compound, space group, functional, remark, result
Mo3Ta2, #123, r²SCAN, "metallic, and in good metals electrons carry most of the heat", Pugh's ratio B/G 2.61; longitudinal speed of sound 5.35 km s⁻¹; transverse elastic wave velocity vt 2.69 km s⁻¹; average sound velocity 3.02 km s⁻¹; θD 354 K; minimal lattice thermal conductivity (k_min) 0.92 W/mK
MnZr5Sb2, #140, r²SCAN, -, net magnetization 0.00 μB per atom